We ran harmonic transition-state theory on RPBE//rev-vdW-DF2 on the surface reaction H₂* + F* → HF* + H* on the Ir(111) surface (remark: a stray imaginary mode, so a lower structure may lie near; no saddle was found on the path) and found that its base-10 logarithm of the per-site forward rate constant in s⁻¹ at 200 °C and unit coverages is 12.8, its base-10 logarithm of the per-site forward rate constant in s⁻¹ at 300 °C and unit coverages is 12.9, its base-10 logarithm of the per-site forward rate constant in s⁻¹ at 400 °C and unit coverages is 13.0 and its log10 of the reverse rate constant in s⁻¹ at 300 °C, per site at unit coverages is 7.1.
We ran harmonic transition-state theory on optB88-vdW//rev-vdW-DF2 on loss of one H atom from adsorbed SiHI to the surface, forming SiI* and H*, on Si-terminated TaSi₂(101̄2) (remark: the same calculation in rev-vdW-DF2 missed its lab check on barriers) and found that its log10 k_fwd (s⁻¹) at 200 °C is 13.0, its log10 k_fwd (s⁻¹) at 300 °C is 13.0, its log10 k_fwd (s⁻¹) at 400 °C is 13.1 and its log10 of the reverse rate constant in s⁻¹ at 300 °C, per site at unit coverages is 10.6.
When the reaction Al(CH3)Cl* → AlCl* + CH3* on Rh(111) is calculated with harmonic transition-state theory on r2SCAN+rVV10//rev-vdW-DF2 (remark: the same calculation in rev-vdW-DF2 missed its lab check on barriers; the slab's lower magnetic state isn't used), the log10 k_fwd (s⁻¹) at 200 °C is 10.7, the log10 k_fwd (s⁻¹) at 300 °C is 11.0, the log10 k_fwd (s⁻¹) at 400 °C is 11.2 and the log10 of the reverse rate constant in s⁻¹ at 300 °C, per site at unit coverages is 9.5.
We ran harmonic transition-state theory on rev-vdW-DF2 on NO* → N* + O* on TiN(100) (N/Ti termination) (remark: this method missed its lab check on barriers) and found that its log10 k_fwd (s⁻¹) at 200 °C is 3.7, its log10 k_fwd (s⁻¹) at 300 °C is 5.3, its log10 k_fwd (s⁻¹) at 400 °C is 6.4 and its log10 of the reverse rate constant in s⁻¹ at 300 °C, per site at unit coverages is -4.2.